At the r2SCAN+rVV10 level, C10H8F3LiN4O (space group P-1) shows a number of 1s electrons per hydrogen atom in filled states of 0.7, a centroid of the occupied H 1s PDOS (E_VBM = 0) of -4.31 eV, a number of 2p electrons per fluorine atom in filled states of 5.1 and a centroid of the occupied F 2p PDOS (E_VBM = 0) of -5.77 eV.
At the r2SCAN meta-GGA level, La3RhPd2InSn2 (space group Amm2) shows a number of 5s electrons per tin atom in filled states of 1.3, a centre of gravity of the occupied Sn 5s states with respect to the Fermi energy of -7.46 eV, a number of 5p electrons per tin atom in filled states of 2.7 and a centre of gravity of the occupied Sn 5p states with respect to the Fermi energy of -2.44 eV.
According to r2SCAN meta-GGA, Ca1 O6 Sn1 Y2 (space group R-3) has a number of 4d electrons per yttrium atom in filled states of 1.2, a centroid of the occupied Y 4d PDOS (E_VBM = 0) of -1.95 eV, a number of 5s electrons per tin atom in filled states of 0.7, a centroid of the occupied Sn 5s PDOS (E_VBM = 0) of -6.64 eV, a number of 5p electrons per tin atom in filled states of 0.9 and a centroid of the occupied Sn 5p PDOS (E_VBM = 0) of -3.11 eV.
At the r2SCAN+rVV10 level, GeTe (germanium monotelluride) (space group Cmcm) shows a number of 4s electrons per germanium atom in filled states of 1.9, a centroid of the occupied Ge 4s PDOS (E_VBM = 0) of -7.56 eV, a number of 4p electrons per germanium atom in filled states of 2.2, a number of 5s electrons per tellurium atom in filled states of 1.8, a centroid of the occupied Te 5s PDOS (E_VBM = 0) of -11.39 eV and a number of 5p electrons per tellurium atom in filled states of 4.1.
At the r2SCAN meta-GGA level, Mg8 Ni1 Pt2 (space group C2/m) shows a number of 3d electrons per nickel atom in filled states of 9.2, a centre of gravity of the occupied Ni 3d states with respect to the Fermi energy of -1.48 eV, a number of 5d electrons per platinum atom in filled states of 9.5 and a centre of gravity of the occupied Pt 5d states with respect to the Fermi energy of -3.42 eV.
According to r2SCAN meta-GGA, Bi2 Hf1 Mg1 Pd2 (space group I-42d) has a number of 6p electrons per bismuth atom in filled states of 3.9 and a centre of gravity of the occupied Bi 6p states with respect to the Fermi energy of -3.58 eV.
According to r2SCAN meta-GGA, P3 Te1 Y4 (space group P63/mmc) has a number of 4d electrons per yttrium atom in filled states of 2.0, a number of 3p electrons per phosphorus atom in filled states of 4.0, a centre of gravity of the occupied P 3p states with respect to the Fermi energy of -3.08 eV, a number of 5s electrons per tellurium atom in filled states of 1.7, a centre of gravity of the occupied Te 5s states with respect to the Fermi energy of -12.29 eV and a number of 5p electrons per tellurium atom in filled states of 4.6.
According to r2SCAN meta-GGA, Au1 Ba1 Ga2 Ir1 (space group P4/mmm) has a number of 4s electrons per gallium atom in filled states of 1.4, a centre of gravity of the occupied Ga 4s states with respect to the Fermi energy of -6.59 eV, a number of 4p electrons per gallium atom in filled states of 2.2 and a centre of gravity of the occupied Ga 4p states with respect to the Fermi energy of -3.14 eV.
According to r2SCAN meta-GGA, Ag3 Hf1 Sc4 (space group P4/mmm) has a number of 3d electrons per scandium atom in filled states of 1.8, a centre of gravity of the occupied Sc 3d states with respect to the Fermi energy of -1.44 eV, a number of 5d electrons per hafnium atom in filled states of 3.2, a centre of gravity of the occupied Hf 5d states with respect to the Fermi energy of -1.00 eV, a number of 4d electrons per silver atom in filled states of 9.7 and a centre of gravity of the occupied Ag 4d states with respect to the Fermi energy of -5.32 eV.
According to r2SCAN meta-GGA, Mn4 Se8 Y1 (space group R-3m) has a number of 4d electrons per yttrium atom in filled states of 1.7, a number of 3d electrons per manganese atom in filled states of 5.3, a centre of gravity of the occupied Mn 3d states with respect to the Fermi energy of -3.56 eV, a number of 4p electrons per selenium atom in filled states of 4.7 and a centre of gravity of the occupied Se 4p states with respect to the Fermi energy of -3.06 eV.
At the r2SCAN meta-GGA level, Cr1 Mg5 Rh6 (space group Immm) shows a number of 3d electrons per chromium atom in filled states of 4.8, a centre of gravity of the occupied Cr 3d states with respect to the Fermi energy of -2.10 eV, a number of 4d electrons per rhodium atom in filled states of 8.7 and a centre of gravity of the occupied Rh 4d states with respect to the Fermi energy of -2.09 eV.
At the r2SCAN meta-GGA level, Co1 In1 Sc1 (space group Cmcm) shows a number of 3d electrons per scandium atom in filled states of 1.9, a centre of gravity of the occupied Sc 3d states with respect to the Fermi energy of -1.71 eV, a number of 3d electrons per cobalt atom in filled states of 7.8, a centre of gravity of the occupied Co 3d states with respect to the Fermi energy of -2.00 eV, a number of 5s electrons per indium atom in filled states of 1.2 and a centre of gravity of the occupied In 5s states with respect to the Fermi energy of -6.17 eV.